First-principles data

At the r2SCAN+rVV10 level, AlCl₃ adsorbate on Si(111) with a complete Si–CH₃ termination layer (coverage 0.87 × 10¹⁴ cm⁻², molecular state) shows a Q$_{Bader}$(adsorbate), net of -0.02 e and a shift in the local vacuum level above the surface upon adsorption of 0.98 eV.
At the r2SCAN+rVV10 level, polar orthorhombic (Pca21) ZrO2 with Ti on 6.25% of the cation sites ((001) film at -3% biaxial strain, one quasi-random Zr30Ti2O64 cell, lowest unconstrained path found for polarization reversal in 32 formula units) (remark: not checked against measurements; the path passes a structure below both polar states) shows a ferroelectric switching barrier of 22.1 meV per formula unit.
At the LAK on r2SCAN geometries level, an O atom (bonded to 1 In and 3 Zn; 3.03 Å from the defect) at an O vacancy holding one H (charge -1; as H on metal; the missing O was bonded to 3 In; nearest metals In at 1.6 Å, In at 1.9 Å, In at 2.1 Å, Zn at 3.0 Å and Zn at 3.3 Å) in amorphous InGaZnO4 of low density (4.75 g/cm³) (remark: such values missed their lab check; a learned potential made the glass; it may ionize in a larger cell; metals trap two of the electrons, and in HSE06 such forms are almost never as stable as charge +1; the sign means little, as η is near 1) shows a ¹⁷O C_Q of -1.12 MHz.
At the ωB97M-V//ωB97X-D3(BJ) level, the gas-phase dissociation GaCl2(NMe3)⁻ → GaCl(NMe3) + Cl⁻ (remark: not checked against measurements) shows a dissociation energy at 0 K of 1.34 eV.
At the transition-state theory on r2SCAN+rVV10 level, the reaction O-H* + HfCp2Cl2 → O-Hf(C5H5)2Cl* + HCl (HfCp2Cl2 = dichlorobis(cyclopentadienyl)hafnium) on a-Al$_2$O$_3$ with a surface OH coverage of 7.2 per nm² (A = 1.11 nm², P = 10 Pa) (remark: not checked against measurements; one patch of a glass that a learned potential made; the slab has a lower form; with estimated vibrations) shows an activation energy from the local Arrhenius slope for gaseous product desorption at 250 °C of 0.23 eV, a base-10 logarithm of the Arrhenius A factor for release of the gaseous product from the surface, in s⁻¹, at 250 °C of 14.7 and a decadic logarithm of the rate constant for release of the gaseous product from the surface in s⁻¹ at 250 °C of 12.5.
At the DFT (r2SCAN) level, an isolated [110] nanowire with a diameter of 0.81 nm, made of NiSi$_2$ (nickel disilicide) in Fm$\bar{3}$m (wire stoichiometry Ni$_5$Si$_{10}$, 15 atoms in the 1D unit cell) (remark: magnetic here, unlike the bulk, perhaps spuriously; another spin state competes) shows a largest atomic moment, m$_{max}$ of 0.09 μB, an algebraically smallest magnetic moment on any atom (largest moment defined as positive) of -0.01 μB and a net total of the atom-resolved magnetic moments (15-atom cell) of 0.12 μB.
According to DFT (r2SCAN), Lu on Hf's site in HfO2 in Pca21 (net spin 1 μB at charge 0 and 0 μB at charge -1) (remark: the same atoms are lower as another defect; from an extrapolated curve; such values missed their lab check) has an energy released on relaxing charge state 0 from the equilibrium geometry of charge state -1 to its own of 0.64 eV and a mean number of phonons emitted (Huang–Rhys factor) on relaxing in charge state 0 from the charge -1 geometry of 22.
According to harmonic transition-state theory on rev-vdW-DF2, the surface step AlH$_2$(N(CH$_3$)$_2$)* → AlH(N(CH$_3$)$_2$)* + H* on the W(110) surface (remark: this method missed its lab check on barriers) has a decadic logarithm of the forward rate coefficient in s⁻¹ at 200 °C of 12.7, a decadic logarithm of the forward rate coefficient in s⁻¹ at 300 °C of 12.7, a decadic logarithm of the forward rate coefficient in s⁻¹ at 400 °C of 12.8, a lg(k$_{rev}$/s⁻¹) at 300 °C, site-normalised, unit coverages of 10.9 and a log10 of the reaction probability per incident gas molecule at 300 °C of 0.0.